According to HSE06-D3(BJ)//r²SCAN+rVV10, MoF6 adsorbed on a full inhibitor layer of acetic acid (bound by AcOH + NH2* → C2H3O2* + NH3; 4.3 per nm²) on non-crystalline Si3N4 with 4.3 surface NH2 and 4.3 surface NH per square nanometer (1.16 nm² cell) (remark: not checked against measurements; its electronic state is in doubt; one patch of a glass that a learned potential made; the slab has a lower form) has a molecular E_ads, negative for exothermic adsorption of -0.32 eV.
At the LAK on r²SCAN geometries level, an O atom (bonded to 1 In, 1 Ga and 2 Zn; 3.38 Å from the defect) at an O vacancy (charge +2; the missing O was bonded to 2 In, 1 Ga and 1 Zn; nearest metals In at 2.3 Å, Zn at 2.4 Å, In at 2.5 Å, Ga at 2.8 Å and Zn at 3.3 Å) in amorphous InGaZnO4 (remark: such values missed their lab check; a learned potential made the glass) shows a nuclear quadrupole coupling constant C_Q of ¹⁷O of 2.75 MHz.